{"compound": "As-vacancy defect near the interface of pseudomorphically strained In0.5Al0.5As on In0.5Ga0.5As(001)", "system": "at a depth of 6.6 Å in the In0.5Ga0.5As from interface 1, with 2 Ga + 2 In as nearest neighbors", "method": "r2SCAN", "remark": "one site in one model; one charge is only metastable; not converged with the cell's size; the same calculation in HSE06 missed its lab check", "E_t − E_v (+1/-1), In0.5Ga0.5As [eV]": 0.48, "E_t − E_v (0/-1), In0.5Ga0.5As [eV]": 0.46, "E_t − E_v (-1/-2), In0.5Ga0.5As [eV]": 0.87}
{"compound": "As at the Ga site near the cation-terminated In0.5Ga0.5As(001) interface with Al2O3 on top", "system": "interface 1, upper (001) surface of In0.5Ga0.5As, cation-terminated, adjoining Al2O3: site 3.1 Å within In0.5Ga0.5As, bonded to 4 As", "method": "TASK", "remark": "one site in one model; the same calculation in HSE06 missed its lab check", "E_t − E_v (+2/+1), In0.5Ga0.5As [eV]": 0.14}
{"compound": "In-vacancy defect near the interface of pseudomorphically strained In0.5Ga0.5As on InP(001)", "system": "at a depth of 0.8 Å in the InP from interface 1, with 2 As + 2 P as nearest neighbors", "method": "r2SCAN", "remark": "one site in one model; one charge is only metastable; the defect moves or rebonds away from this site; a broken-symmetry spin state; the same calculation in HSE06 missed its lab check", "E_t − E_v (0/-1), In0.5Ga0.5As [eV]": 0.22}